Calculated properties

Task: estimate the LAK on r2SCAN geometries result for an O atom (bonded to 1 In, 1 Ga and 1 Zn; 3.82 Å from the defect) at interstitial H (charge +1; as a hydroxyl; nearest metals Zn at 2.4 Å, In at 2.6 Å, Ga at 2.6 Å, In at 2.8 Å and In at 2.9 Å) in melt-quenched amorphous InGaZnO4 (quench rate 270 K/ps) (remark: such values missed their lab check; a learned potential made the glass).
Answer: ¹⁷O C_Q -4.96 MHz